Simulation summary

Calculations on a Ga atom (bonded to 4 O; 3.23 Å from the defect) at an O vacancy holding one H (charge -1; as H on metal; the missing O was bonded to 2 In, 1 Ga and 1 Zn; nearest metals In at 1.7 Å, Ga at 2.0 Å, In at 2.4 Å, Zn at 2.7 Å and Zn at 3.4 Å) in amorphous InGaZnO₄ with a low mass density of 4.75 g cm⁻³ with HSE06 on r²SCAN geometries (remark: such values missed their lab check; a learned potential made the glass; it may ionize in a larger cell; metals trap two of the electrons, and in HSE06 such forms are almost never as stable as charge +1) yield a ⁷¹Ga quadrupole coupling constant (C_Q) of -20.1 MHz.